Calculations on the O–O complex (O$_\text{i}$–O$_\text{i}$) in 4H-silicon carbide [P6$_3$mc] (4H polytype, charge +1, spin 1/2, about Cs symmetry, nucleus: C with 4 Si at 1.87 to 1.90 Å, 2.93 Å from the atom with the most spin, mean of 2 alike) with r²SCAN on HSE06 geometries (remark: this charge is never the stable one; in a test radical the isotropic part was over 25% off the all-electron value) yield an isotropic ¹³C hyperfine coupling constant of 14.6 MHz and a b(¹³C) (where A∥ = a + 2b) of 2.77 MHz.